## Ta2Ce2C3 (C2/m)
r2SCAN meta-GGA results
energy above competing phases: -33 meV/atom
states at Fermi level: 0.69 per eV per atom

## Cu4YSrBaO8 (Amm2), neutral missing O atom (v_O)
r2SCAN meta-GGA results
change of the net moment by a vacancy: 0.30 μB

## AcSi2 (I41/amd)
r2SCAN+rVV10 results
density: 6.61 g/cm³
energy above competing phases: -44 meV/atom
cohesive energy: 5.12 eV/atom
states at Fermi level: 0.39 per eV per atom

## CsRbF2 (Pnma)
HSE06 hybrid DFT results
calculated band gap: 7.25 eV